(100) orthorhombic SrMgPtGa2 surface (Imm2), 4.4 Å film; HSE03 (remark: doubtful); DOS near EF (about ±0.2 eV): 0.535 states/eV per atom
(010) orthorhombic Sr2AgGa surface (Amm2), 6.8 Å film; r²SCAN; DOS near EF (about ±0.2 eV): 0.769 states/eV per atom
trigonal Nb2Se3 (P3m1), 2D sheet, 1 layer; rVV10; DOS near EF (about ±0.2 eV): 0.502 states/eV per atom
AgSnBi (I4mm), (100) surface, 5.0 Å film; PBEsol (remark: doubtful); DOS near EF (about ±0.2 eV): 0.393 states/eV per atom
W (Pm-3n), (311) surface, 5.9 Å film; r²SCAN; DOS near EF (about ±0.2 eV): 0.847 states/eV per atom
SrInN, (100) film, about 10 Å thick (on the ordered crystal's own axes), with Tl for the outermost In; rev-vdW-DF2; DOS near EF (about ±0.2 eV): 0.311 states/eV per atom
TaPd6Cu5, thin (010)-oriented layer, about 12 Å thick ({110} on the underlying tetragonal axes), with Ag for the outermost Cu; r²SCAN; DOS near EF (about ±0.2 eV): 0.299 states/eV per atom
KTiS2 (R3m), (11-20) surface, 5.3 Å film; HSE06; DOS near EF (about ±0.2 eV): 0.184 states/eV per atom